Computed values

AlTi in P4/nmm, +1% uniaxial strain parallel to [110] by RPBE → DOS within ~0.2 eV of E_F 0.984 states/eV per atom, σ_uniaxial (tensile > 0) 0.846 GPa
CoNiPtRu in Pmmm by rev-vdW-DF2 → DOS within ~0.2 eV of E_F 1.680 states/eV per atom, DOS spin polarization near E_F -11.85 %, maximum site-projected spin moment 1.246 μ_B
CrMo2N4Nb in P2/m by DFT-LDA → DOS within ~0.2 eV of E_F 0.554 states/eV per atom, maximum site-projected spin moment 0.000 μ_B
NbSe5Ta in Pm by rSCAN → DOS within ~0.2 eV of E_F 0.590 states/eV per atom
Co2Si in P63/mmc by DFT (PBEsol) → DOS within ~0.2 eV of E_F 0.968 states/eV per atom
Al3Cu4Ru3 in Pm, under 2.5 GPa by DFT (PBEsol) → DOS within ~0.2 eV of E_F 0.492 states/eV per atom
GeSi2Sn in P3m1, +1.5% uniaxial strain parallel to [11-20] by DFT (PBE) → DOS within ~0.2 eV of E_F 0.051 states/eV per atom
WC-type MoN in P-6m2, -1% uniaxial strain along [1-100] by AM05 → DOS within ~0.2 eV of E_F 0.530 states/eV per atom, average Fermi velocity 6.448 10⁵ m/s
S2Ta, two-dimensional crystal, biaxial strain ε_∥ = +0.75% by DFT (PBEsol) → DOS within ~0.2 eV of E_F 0.499 states/eV per atom, strain-induced change in total energy 1.275 meV/atom, avg. in-plane σ_2D (tension > 0) 0.915 N/m
Al3Cu3Ir2 in P-6m2 by DFT (PBE) → DOS within ~0.2 eV of E_F 0.411 states/eV per atom
Bi2O2Te in I4/mmm by DFT (PBEsol) → DOS within ~0.2 eV of E_F 0.044 states/eV per atom, arithmetic mean of the Voigt and Reuss shear moduli 38.60 GPa, VRH Young's modulus 99.90 GPa, second-order elastic constant C11 146.7 GPa, second-order elastic constant C12 75.16 GPa, second-order elastic constant C13 49.78 GPa
WNbS2Se2 in P3m1, +3% biaxial strain in the (0001) plane by DFT-LDA → DOS within ~0.2 eV of E_F 0.503 states/eV per atom
Co4Ge3Si in Pm, with the lattice vectors of Pt4SiGe3 by r2SCAN meta-GGA → DOS within ~0.2 eV of E_F 0.778 states/eV per atom
Mo2Ta2Se3Te5, sheet, on the lattice of Mo2V2Se3Te5 by r2SCAN meta-GGA → DOS within ~0.2 eV of E_F 0.405 states/eV per atom
AlB4Cr3 in Pmmm, +3% uniaxial deformation along [010], cell otherwise fixed by DFT (PBE) → DOS within ~0.2 eV of E_F 0.487 states/eV per atom
FeMn5Sn2 in Amm2, under 10 GPa by DFT (PBE) → DOS within ~0.2 eV of E_F 0.710 states/eV per atom, DOS spin polarization near E_F 19.92 %, maximum site-projected spin moment 1.605 μ_B
Ca2O6TaZr in P4/mmm, under 2.5 GPa by DFT-LDA → DOS within ~0.2 eV of E_F 0.202 states/eV per atom
NbS2, two-dimensional crystal by r2SCAN meta-GGA → DOS within ~0.2 eV of E_F 0.890 states/eV per atom, average two-dimensional elastic modulus E_2D 91.90 N/m
C2Ge2PbSi3 in Cmm2, under 5 GPa by r2SCAN+rVV10 → DOS within ~0.2 eV of E_F 0.238 states/eV per atom
fcc Ag, under 5 GPa by vdW-DF → DOS within ~0.2 eV of E_F 0.269 states/eV per atom, average Fermi velocity 14.31 10⁵ m/s, polarization-averaged intraband plasma energy 9.129 eV, orientation-averaged ρλ product 8.708 10⁻¹⁶ Ω m²; vs expt.: Ag (Fm-3m) at ambient pressure: plasma energy 9.1 eV (Drude model parameter)
fluorite O2Pr in Fm-3m, under 4 GPa by WC → DOS within ~0.2 eV of E_F 2.421 states/eV per atom, average Fermi velocity 0.535 10⁵ m/s, DOS spin polarization near E_F 100 %, maximum site-projected spin moment 1.151 μ_B; vs expt.: O2Pr (Fm-3m) at ambient pressure: ordered moment 0.6 μB (for Pr, low temperature, approximate value)
In in P63/mmc by AM05 → DOS within ~0.2 eV of E_F 0.440 states/eV per atom
CoNiSi6V in I4mm, ε_biax = +3% in the (001) plane, all other strains zero by DFT (PBE) → DOS within ~0.2 eV of E_F 0.374 states/eV per atom, strain-induced change in total energy 23.18 meV/atom, half-trace of the in-plane stress tensor (compression negative) 8.341 GPa
Cd4SeTe3 in P4/mmm by DFT-LDA → DOS within ~0.2 eV of E_F 0.395 states/eV per atom